## AlGeTe3 (R-3, #148), temperature: 300, doping: 19
r2SCAN's bands with HSE06's correction to the gap (with spin-orbit coupling) results
theoretical band gap with spin-orbit coupling, negative for an overlap: 1.53 eV

## AsCs6F15Hf3 (P31m, #157)
r2SCAN results
volume: 21.9 Å³/atom